Q: What does TASK give for V_Ga near the interface of Al2O3 with the As-terminated (001) face of In0.5Ga0.5As (distance 2.4 Å into In0.5Ga0.5As from interface 2, As-terminated (001) lower face of In0.5Ga0.5As meeting Al2O3, site coordinated by 4 As) (remark: one site in one model; a metastable level in HSE06; the defect moves or rebonds away from this site; not converged with the cell's size; the same calculation in HSE06 missed its lab check)?
A: The thermodynamic charge transition level ε(+3/+2) referenced to the In0.5Ga0.5As valence band maximum is 0.49 eV and the thermodynamic charge transition level ε(0/-1) referenced to the In0.5Ga0.5As valence band maximum is 0.48 eV.

Task: estimate the PBEsol on r2SCAN geometries result for one impact of a neutral 50 eV Ar atom on adsorbate-free amorphous Al2O3 (incident along the normal, aimed at a point 0.1 Å from the highest Al atom, on a line that passes 0.10 Å from Al 0.5 Å below the top and 1.69 Å from O at the top, slab at 0 K, at the moment of the greatest force on the projectile) (remark: not checked against measurements; one trajectory, not a mean; a learned potential made the glass).
Answer: potential energy change ΔE_pot from the resting slab and far-off projectile 23.74 eV

Q: What does r2SCAN+rVV10 give for wurtzite Al0.67Sc0.33N with 2.08% of the anions replaced by P (stress-free, one Al32Sc16PN47 SQS, homogeneous ferroelectric reversal along the path through the layered-hexagonal nonpolar reference)?
A: The average relative displacement of anions and cations on polarization reversal is 1.032 Å and the effective charge per anion over the polarization reversal path is -3.02 e.

Q: What does r2SCAN+rVV10 give for beryllium and titanium co-doped zinc blende AlN, 25 at.% Be and 25 at.% Ti on the cation sublattice (zero external stress, random alloy modelled by one Al24Be12Ti12N48 SQS) (remark: not checked against measurements)?
A: The lattice parameter a is 4.339 Å.

Task: estimate the optB88-vdW on rev-vdW-DF2 geometries result for an ordered monolayer of the phosphonic acid C2H7O3P (R-PO(OH)2 → RPO3H* + ½ H2, R = ethyl) on (111) face of bare gold (areal density 3.92 nm⁻², 2-molecule supercell) (remark: not checked against measurements; noisy by about 0.05 eV; without the herringbone reconstruction).
Answer: WF of the uncoated surface 5.50 eV

Task: estimate the RPBE//rev-vdW-DF2 result for the reaction Si3H8* → SiH3SiH2* + SiH3* on Si-terminated C54-TiSi2(111) precovered with 10.3 CH3 per nm² (1.36 nm² cell) (remark: the layer has a lower arrangement that the search missed; the surface itself rearranges; may include a further rebuilding of the surface; only an estimate, as no saddle converged; it binds differently on the clean surface).
Answer: ΔΔE_TS (covered − clean, each vs. gas phase) 2.87 eV

Task: estimate the rev-vdW-DF2 result for an ordered monolayer of the phosphonic acid C8H19O3P (R-PO(OH)2 → RPO3H* + H*, R = octyl, H* on a surface anion) on bare GeO2(110) in the rutile structure (areal density 4.2 nm⁻², 3-molecule supercell) (remark: this kind of calculation missed its lab check; sensitive to the slab's thickness; not every molecule is bonded to the surface; a proton has passed between the heads, so the equation gives their average form).
Answer: SAM thickness (uncoated surface's top atom to molecules' top atom, H atoms excluded) 10.2 Å

Task: estimate the DD-PBE0 on HSE06 geometries result for yttrium incorporated on the hafnium sublattice adjacent to zirconium incorporated on the hafnium sublattice in baddeleyite-type hafnium dioxide (charge +1, spin 1, about C1 symmetry, nucleus: Hf with 7 O at 2.06 to 2.18 Å, 2.17 Å from the atom with the most spin).
Answer: site spin magnetisation (Voronoi-cell integration) -0.014 electrons

Q: What does r2SCAN molecular dynamics give for the recoil ejection of Si(NH2)2 from the surface of reconstructed amorphous Si3N4 with NH2 and NH, plus 1.7 HF per nm² (single trajectory, recoil energy 13.83 eV, whole Si(NH2)2 group kicked along the outward surface normal, 2 Si–N bonds to the surface, group's Si atom 1.98 Å below the topmost atom, 1.16 nm² cell, 0 K) (remark: a learned potential made the glass)?
A: The magnetic moment enclosed by the atom-centred spheres of the Si(NH2)2 at a simulation time of 8.11 fs is 0.00 μB, the magnetic moment enclosed by the atom-centred spheres of the Si(NH2)2 at a simulation time of 16.86 fs is 0.00 μB, the magnetic moment enclosed by the atom-centred spheres of the Si(NH2)2 at a simulation time of 28.86 fs is 0.00 μB, the magnetic moment enclosed by the atom-centred spheres of the Si(NH2)2 at a simulation time of 48.36 fs is 0.27 μB, the magnetic moment enclosed by the atom-centred spheres of the Si(NH2)2 at a simulation time of 78.3 fs is 0.08 μB and the magnetic moment enclosed by the atom-centred spheres of the Si(NH2)2 at a simulation time of 114.73 fs is 0.00 μB.

Task: estimate the r2SCAN + harmonic transition-state theory result for Cl_i diffusion in hafnium(IV) carbide (HfC) (space group Fm-3m) (resting configuration: Cl substitutes for C and expels it, in Cl2 gas at 1 bar, ideal dilute solution without compound formation) (remark: not checked against measurements; a lower path may have been missed).
Answer: log10 permeability in atoms/(m·s) at 100 °C -112.6, log10 permeability in atoms/(m·s) at 400 °C -54.7 and log10 permeability in atoms/(m·s) at 800 °C -27.8

Task: estimate the r2SCAN molecular dynamics result for one impact of a neutral 25 eV Ar atom on bare TiN(100) (incident along the normal, aimed at a point 0.1 Å from the highest atom, which is N, on a line that passes 0.10 Å from N at the top and 0.10 Å from Ti 2.2 Å below the top, slab at 0 K) (remark: one trajectory, not a mean).
Answer: kinetic energy of the remaining atoms at the end of the simulation (238 fs) 6.02 eV, ΔPE at the last time step (238 fs) 9.63 eV and E_diss (damping into the surrounding solid, end of the 238 fs run) 4.96 eV

Task: estimate the DD-PBE0 on HSE06 geometries result for Y on Hf's site next to Y on Zr's site in HfZrO4 (space group Pc) (polar orthorhombic phase, Hf and Zr in alternate (001) planes, charge -1, spin 1/2, about C1 symmetry, nucleus: Zr with 7 O at 1.98 to 2.26 Å, 3.09 Å from the atom with the most spin) (remark: this charge is never the stable one).
Answer: ⁹¹Zr quadrupole coupling constant C_Q 26.3 MHz and site spin magnetisation (Voronoi-cell integration) -0.006 electrons